With DFT-HSE06, we obtain for the (1 0 0) surface plane of orthorhombic Ca$_2$Ge (terminated by Ca over Ca, from the bulk band edges) a VBM depth below vacuum of 2.46 eV.
With DFT-HSE06, we obtain for the (0 0 1) surface plane of tetragonal Hf$_2$NiRuSb$_2$ (space group I$\bar{4}$2d) (terminated by Hf$_2$Sb$_2$ over NiRu, from the bulk band edges) a VBM depth below vacuum of 3.96 eV.
With DFT-HSE06, we obtain for the (0 1 0) surface plane of orthorhombic Ag$_2$ZnI$_4$ (space group Pmn2$_1$) (terminated by Ag$_2$I$_2$ over Zn, from the bulk band edges) a VBM depth below vacuum of 6.69 eV.
With DFT-HSE06, we obtain for the (0001) surface plane of hexagonal GaTe (space group P6$_3$/mmc) (terminated by Te over Ga, from the bulk band edges) a VBM depth below vacuum of 4.85 eV. In experiments on GaTe (C2/m), the ionisation energy is 4.95 eV.
With DFT-r2SCAN, we obtain for the (0 0 1) surface plane of monoclinic Cu$_3$In$_2$GaSe$_6$ (space group C2) (terminated by Se over CuIn, from the bulk band edges) a VBM depth below vacuum of 5.01 eV.
Calculations on the (1 1 0) surface plane of tetragonal CrGeSbO$_6$ (space group P4$_2$nm) (terminated by 3 O over Cr$_2$Ge$_2$Sb$_2$O$_6$, from the bulk band edges) with DFT-HSE06 yield a VBM depth below vacuum of 8.80 eV.
With r2SCAN+rVV10, we obtain for the (101) surface of AgCuAl2Te4 (space group I-4) (ending in Te over Al, from the bulk band edges) a VBM depth below vacuum of 5.22 eV.
Calculations on the (230) surface of Cu2HgSiSe4 (space group Pmn21) (ending in half a plane of Cu4Hg2Si2Se6 over Se, from the bulk band edges) with DFT-r2SCAN yield a VBM depth below vacuum of 5.00 eV.
With DFT-HSE06, we obtain for the (1 0 0) surface plane of orthorhombic Sr$_2$Ga$_2$O$_5$ (space group Pbca) (terminated by half a plane of Sr$_2$O$_2$ over Ga, O, O, O, Ga, SrO, SrO, Ga, O, O, O, Ga, Sr$_2$O$_2$ and Ga, from the bulk band edges) a VBM depth below vacuum of 5.96 eV.
With r2SCAN+rVV10, we obtain for the (1 1 0) surface plane of tetragonal CuN$_3$ (space group I4$_1$/amd) (terminated by N over CuN, from the bulk band edges) a VBM depth below vacuum of 4.74 eV.
Calculations on the (0 0 1) surface plane of orthorhombic Cu$_2$MgO$_3$ (space group Pmmn) (terminated by Mg over O and 2 Cu, from the bulk band edges) with DFT-HSE06 yield a VBM depth below vacuum of 4.62 eV.
Calculations on the (1 1 0) surface plane of cubic CuCo$_4$GaS$_8$ (space group F$\bar{4}$3m) (terminated by CuCo$_2$GaS$_4$ over 2 S, from the bulk band edges) with DFT-r2SCAN yield a VBM depth below vacuum of 5.65 eV.
With DFT-HSE06, we obtain for the (0 0 1) surface plane of orthorhombic ZnScRhO$_4$ (space group Imma) (terminated by half a plane of Rh$_2$O$_4$ over Zn, from the bulk band edges) a VBM depth below vacuum of 6.90 eV.
With DFT-r2SCAN, we obtain for the (100) surface of YSe2 (space group P21/c) (ending in half a plane of Se over Y, from the bulk band edges) a VBM depth below vacuum of 5.79 eV.
With DFT-HSE06, we obtain for the (0 1 0) surface plane of orthorhombic ordered Cd$_{0.25}$Zn$_{0.75}$O (space group Pmn2$_1$) (terminated by CdZnO over O, from the bulk band edges) a VBM depth below vacuum of 6.52 eV.
Calculations on the (1 0 0) surface plane of cubic NaBa$_2$ReO$_6$ (space group Fm$\bar{3}$m) (terminated by O over 2 Ba, from the bulk band edges) with DFT-r2SCAN yield a VBM depth below vacuum of 5.03 eV.